First-principles data

AuAg$_{2}$Sn$_{4}$ [C2/m]; GAM (remark: doubtful: it includes the strain energy of another functional's geometry); formation enthalpy: 0.1 eV/atom
TaMoCo$_{3}$Cu [R3m]; r²SCAN+rVV10; formation enthalpy: 0.0 eV/atom
C5H5NTe3 [P-1]; rVV10; formation enthalpy: 0.3 eV/atom
Hf$_{3}$IrPdIn$_{3}$ [P$\bar{6}$]; HSE06 hybrid DFT (remark: doubtful: it includes the strain energy of another functional's geometry); formation enthalpy: -0.7 eV/atom